Calculated properties

compound & space group & method & result \\
\hline
Rh$_{2}$SnGe & P2$_{1}$/c & r²SCAN & avg. Bader vol. (Rh) 17.7 Å^3; avg. Bader vol. (Sn) 18.1 Å^3; avg. Bader vol. (Ge) 13.8 Å^3 \\
PdB$_{2}$S$_{4}$O$_{16}$ & P$\bar{1}$ & r2SCAN+rVV10 & avg. Bader vol. (Pd) 16.5 Å^3; avg. Bader vol. (B) 1.1 Å^3; avg. Bader vol. (S) 3.6 Å^3; avg. Bader vol. (O) 15.0 Å^3 \\
PrFeO$_{3}$ perovskite & - & r2SCAN+U & avg. Bader vol. (Pr) 16.4 Å^3; avg. Bader vol. (Fe) 7.3 Å^3; avg. Bader vol. (O) 12.2 Å^3 \\
ScZnAlSn & Pmmm & r²SCAN & avg. Bader vol. (Sc) 11.8 Å^3; avg. Bader vol. (Zn) 18.1 Å^3; avg. Bader vol. (Al) 17.6 Å^3; avg. Bader vol. (Sn) 26.8 Å^3 \\
YNi$_{2}$Ge & P6$_{3}$/mmc & r²SCAN & avg. Bader vol. (Y) 15.1 Å^3; avg. Bader vol. (Ni) 15.6 Å^3; avg. Bader vol. (Ge) 18.5 Å^3 \\
SrMg$_{2}$Ag$_{2}$ & I4/mmm & r²SCAN & avg. Bader vol. (Sr) 22.1 Å^3; avg. Bader vol. (Mg) 11.0 Å^3; avg. Bader vol. (Ag) 40.9 Å^3 \\
Sr$_{2}$NiSbO$_{6}$ & C2/m & r2SCAN+U & avg. Bader vol. (Sr) 15.5 Å^3; avg. Bader vol. (Ni) 7.7 Å^3; avg. Bader vol. (Sb) 8.6 Å^3; avg. Bader vol. (O) 12.5 Å^3 \\
MgMn$_{4}$S$_{8}$ & R$\bar{3}$m & r²SCAN & avg. Bader vol. (Mg) 5.7 Å^3; avg. Bader vol. (Mn) 9.4 Å^3; avg. Bader vol. (S) 25.9 Å^3 \\